DFT results

| Compound | Symmetry | System | Theory | Density of states N(E) averaged over approximately EF ± 0.4 eV [states/eV per atom] |
|---|---|---|---|---|
| Ag2AuSn | P3m1 | point defect Cd_Ag (next to 9 Ag and 3 Sn), 25% Cd | GGA-PBEsol | 0.327 |
| SnSi2Ge3 | P3m1 | point defect Ga_Sn, 1 in 4 | optB88-vdW | 0.113 |
| Cr3Si-type Mo3Pt | - | neutral point defect V_Mo, 32-atom cell | GGA-PBEsol | 0.986 |
| Ti (titanium) | P6/mmm | neutral point defect H_i, 36-atom cell | LDA | 1.117 |